DFT results

According to RPBE, a (011)-oriented surface of Zr2GeSb3 (Pmc21) has an E_ads(H) from RPBE of -0.48 eV.
At the HSE06 hybrid DFT level, Zn2BeTe3 (Imm2) shows a formation enthalpy of -0.56 eV per atom.